First-principles data

Formula & Symmetry & Case & Functional & Remark & Result \\
\hline
Al₆Cu₂Ni₃Co & P4mm & Au-on-Ni substitution (Au_Ni) (site 2 of 3), 8.33% Au substitution & r2SCAN & - & electronic density of states near the Fermi level (within about 0.4 eV) 0.290 states/eV per atom; spin polarization near the Fermi level 1.90 %; total spin moment per cell 3.034 Bohr magnetons; maximum local spin moment 0.797 Bohr magnetons \\
SnTi₃C & Cmcm & neutral Sn-on-C antisite (Sn_C), 30 atoms/cell & HSE06 & doubtful: the average over energy may be far from the value at the Fermi level itself, and can even change the other way & electronic density of states near the Fermi level (within about 0.4 eV) 0.472 states/eV per atom \\
CoLiCs₂C₆N₆ & Fm-3m & neutral C self-interstitial (Cᵢ), 32 atoms/cell & PBEsol & - & computed largest eigenvalue gap in the neighborhood of the Fermi level 1.746 eV; computed energy gap between occupied and unoccupied states 1.746 eV \\
(11-20) Al₃InAs₂Sb₂ surface & P3m1 & thickness t = 4.2 Å & r2SCAN & - & specific surface energy 0.44 J/m^2 \\
Hg₃S₂Se & Cc & Ga-on-Hg substitution (Ga_Hg) (site 1 of 3), substitution level 1/18 & mBJ & - & computed largest eigenvalue gap in the neighborhood of the Fermi level 0.432 eV; computed energy gap between occupied and unoccupied states 0.000 eV \\
orthorhombic LuFeO3 & Pnma & (001) surface, 10.1 Å film & r2SCAN & - & maximum local spin moment 4.045 Bohr magnetons \\
Ga₃AlRh₈Fe₂Ag₂ & I4/mmm & - & HSE06 & - & electronic density of states near the Fermi level (within about 0.4 eV) 0.245 states/eV per atom; spin polarization near the Fermi level -28.96 %; maximum local spin moment 3.685 Bohr magnetons \\
CoMn & Pm-3m & - & r2SCAN & - & electronic density of states near the Fermi level (within about 0.4 eV) 0.759 states/eV per atom; spin polarization near the Fermi level 69.81 %; maximum local spin moment 3.092 Bohr magnetons \\